Calculations on Mn₂Ti₆N₉ in P3̄1m, no. 162 with DFT-r2SCAN yield a mass per unit volume of 5.00 g cm⁻³, a cohesive energy (E_coh) of 6.04 eV atom⁻¹ and an electronic density of states at the Fermi level N(E_F) of 0.143 per eV per atom.